Computed values

Compound & Space group & System & Method & Remark & r2SCAN energy of H2S fragments coadsorbed on neighboring sites [eV] \\
\hline
Ni2HfSi & P6_3/mmc, no. 194 & (0001) surface plane & DFT (r2SCAN) & on the Hf side of (0001), next to Hf & -3.82 \\